Calculated properties

| Formula | System | Method | Remark | Result |
|---|---|---|---|---|
| antiparallel bilayer of ZrS2 on GaSe sliding from AbbA BaC to AbbA CbA stacking | sites labeled bottom to top, uppercase for anions and lowercase for cations, strained to the same lattice parameter | HSE06-D3(BJ) on r²SCAN+rVV10 geometries | not checked against measurements | change in electrostatic potential difference across the slab (vacuum above minus vacuum below) 2.0 mV; switchable 2D polarization (half the absolute change in out-of-plane dipole moment per unit area) 0.009 pC/m |
| stack of two identically oriented WS2 monolayers gliding from the AbA BcB to the AbA CaC arrangement | under -1% biaxial strain, stacking listed bottom to top, anions in uppercase | HSE06-D3(BJ) on r²SCAN+rVV10 geometries | not checked against measurements | change in electrostatic potential difference across the slab (vacuum above minus vacuum below) 89.6 mV; switchable 2D polarization (half the absolute change in out-of-plane dipole moment per unit area) 0.396 pC/m |
| HfS2 bilayer with antiparallel layers shifting laterally from AbC AcB to AbC BaC stacking order | atomic planes listed from the bottom, A/B/C for anions and a/b/c for cations | HSE06-D3(BJ) on r²SCAN+rVV10 geometries | not checked against measurements | change in electrostatic potential difference across the slab (vacuum above minus vacuum below) -48.7 mV; switchable 2D polarization (half the absolute change in out-of-plane dipole moment per unit area) 0.215 pC/m |
| a parallel bilayer of MoS2 sliding from AbA BcB to AbA CaC stacking | under a vertical pressure of 1 GPa, sites lettered from the bottom, anions in capitals | HSE06-D3(BJ) on r²SCAN+rVV10 geometries | not checked against measurements | change in electrostatic potential difference across the slab (vacuum above minus vacuum below) 129.6 mV; switchable 2D polarization (half the absolute change in out-of-plane dipole moment per unit area) 0.574 pC/m |
| HfSe2 bilayer with antiparallel layers shifting laterally from AbC AcB to AbC BaC stacking order | under -2% biaxial strain, stacking listed bottom to top, anions in uppercase | rev-vdW-DF2 | not checked against measurements; rough, as the gap is nearly or fully closed | change in electrostatic potential difference across the slab (vacuum above minus vacuum below) -188.5 mV; switchable 2D polarization (half the absolute change in out-of-plane dipole moment per unit area) 0.834 pC/m |
| a bilayer of α-In2Se3-type In2S3 (fourfold side down) sliding from AbBcA BaAcB to AbBcA CbBaC stacking | sites lettered from the bottom, anions in capitals | optB86b-vdW | not checked against measurements; rough, as the gap is nearly or fully closed; a layer's own planes slip at some shifts, so it may keep its form only by symmetry | change in electrostatic potential difference across the slab (vacuum above minus vacuum below) -4.3 mV; switchable 2D polarization (half the absolute change in out-of-plane dipole moment per unit area) 0.019 pC/m |
| parallel bilayer van der Waals heterostructure of HfSe2 on ZrSe2 undergoing interlayer sliding from AbC AbC to AbC BcA | sites labeled bottom to top, uppercase for anions and lowercase for cations, strained to the same lattice parameter | DFT (LDA) | not checked against measurements; rough, as the gap is nearly or fully closed | change in electrostatic potential difference across the slab (vacuum above minus vacuum below) -34.8 mV; switchable 2D polarization (half the absolute change in out-of-plane dipole moment per unit area) 0.154 pC/m; sliding barrier (out of AbC AbC stacking) 52.31 meV per unit cell; sliding barrier per area (out of AbC AbC stacking) 4.433 meV/Å²; sliding barrier (out of AbC BcA stacking) 0.61 meV per unit cell; peak interlayer shear stress (out of AbC AbC stacking) 720 MPa |
| a parallel bilayer of Bi2Se3 on InSe sliding from AbbA BcAbC to AbbA CaBcA stacking | sites lettered from the bottom, anions in capitals, strained to a common lattice | HSE06-D3(BJ) on r²SCAN+rVV10 geometries | not checked against measurements; rough at this method's coarser settings | change in electrostatic potential difference across the slab (vacuum above minus vacuum below) -2.2 mV; switchable 2D polarization (half the absolute change in out-of-plane dipole moment per unit area) 0.010 pC/m |